Computed values

* triclinic CuMgFeRuO6 [P1, No. 1]: r2SCAN meta-GGA bulk modulus B0 167 GPa
* LiMnAs [P4/nmm]: r2SCAN+rVV10 bulk modulus B0 50 GPa
* trigonal AcMgAgBiAs [P3m1, No. 156]: r2SCAN+rVV10 bulk modulus B0 57 GPa
* cubic MgZn3O4 [Pm-3m, No. 221]: r2SCAN meta-GGA bulk modulus B0 186 GPa